Simulation summary

1. clean (110) surface of tungsten, ZrCl4 adsorbed on a full inhibitor layer of aniline (bound by aniline → C6H6N* + ½ H2; 2.7 per nm²), less one molecule per cell,, in-plane cell area 1.48 nm², pressure of the gas 10 Pa: transition-state theory on optB88-vdW//r2SCAN+rVV10 (remark: not checked against measurements; with estimated vibrations) log₁₀ of the equilibrium fractional surface coverage of the undissociated molecule at 250 °C, reactions excluded 0.0
2. hydrogen-terminated 4H-SiC(0001) surface with one H bonded to each topmost Si, RuO4 adsorbed, in-plane cell area 0.98 nm², pressure of the gas 10 Pa: transition-state theory on r2SCAN+rVV10 (remark: not checked against measurements; on the hexagonally stacked one of this polytype's two terraces) log₁₀ of the equilibrium fractional surface coverage of the undissociated molecule at 250 °C, reactions excluded -8.9
3. bare cubic-phase TaN(100) with a distortion, HfCl4 adsorbed on a full inhibitor layer of (dimethylamino)trimethylsilane (bound by SiMe3(NMe2) → SiC5H14N* + ½ H2; 1.9 per nm²), in-plane cell area 1.54 nm², pressure of the gas 10 Pa: transition-state theory on optB88-vdW//r2SCAN+rVV10 (remark: not checked against measurements; its electronic state is in doubt; the ideal slab's distortion is peculiar to this cell; with estimated vibrations) log₁₀ of the equilibrium fractional surface coverage of the undissociated molecule at 250 °C, reactions excluded 0.0
4. amorphous SiO2 with 4.1×10¹⁴ OH/cm², (cyclopentadienyl)tris(dimethylamido)hafnium adsorbed on a full inhibitor layer of (dimethylamino)dimethyl(octyl)silane (bound by SiMe2(nOct)(NMe2) + H* → SiC10H23* + C2H7N; 2.8 per nm²), in-plane cell area 1.45 nm², pressure of the gas 10 Pa: transition-state theory on rev-vdW-DF2//r2SCAN+rVV10 (remark: not checked against measurements; one patch of a glass that a learned potential made; the slab has a lower form; with estimated vibrations) log₁₀ of the equilibrium fractional surface coverage of the undissociated molecule at 250 °C, reactions excluded -6.5
5. clean (111) surface of copper, H2O adsorbed on a full inhibitor layer of thiophene (bound by thiophene → C4H3S* + ½ H2; 4.7 per nm²), in-plane cell area 1.48 nm², pressure of the gas 10 Pa: transition-state theory on r2SCAN+rVV10 (remark: this method missed its lab check on layers' densities and losses; includes a rearrangement of the surface; the reference surface relaxed to a lower form) log₁₀ of the equilibrium fractional surface coverage of the undissociated molecule at 250 °C, reactions excluded -8.6
6. Ru(0001), with a full layer of H in fcc hollows, methoxo(methyl)bis(methylcyclopentadienyl)hafnium adsorbed, 1.01 nm² cell, gas at 10 Pa: transition-state theory on rev-vdW-DF2//r2SCAN+rVV10 (remark: not checked against measurements; another reaction may be faster; crowded by its periodic images) log₁₀ of the equilibrium fractional surface coverage of the undissociated molecule at 250 °C, reactions excluded -8.3
7. amorphous HfO2 with 6.7×10¹⁴ OH/cm², tetrakis(dimethylamido)hafnium adsorbed on a full inhibitor layer of 1,2-ethanedithiol (bound by ethanedithiol + OH* → C2H5S2* + H2O; 3.3 per nm²), in-plane cell area 1.19 nm², pressure of the gas 10 Pa: transition-state theory on rev-vdW-DF2//r2SCAN+rVV10 (remark: not checked against measurements; one patch of a glass that a learned potential made; with estimated vibrations) log₁₀ of the equilibrium fractional surface coverage of the undissociated molecule at 250 °C, reactions excluded -10.4
8. disordered RuO2 layer on Ru(0001), with 3.8 OH per nm² (a model of ruthenium's native oxide), tricarbonyl(trimethylenemethane)ruthenium adsorbed on a full inhibitor layer of 3-hexyne (bound by hexyne → C6H10*; 0.6 per nm²), 1.57 nm² cell, gas at 10 Pa: transition-state theory on optB88-vdW//r2SCAN+rVV10 (remark: not checked against measurements; its electronic state is in doubt; one patch of a glass that a learned potential made; with estimated vibrations) log₁₀ of the equilibrium fractional surface coverage of the undissociated molecule at 250 °C, reactions excluded -4.2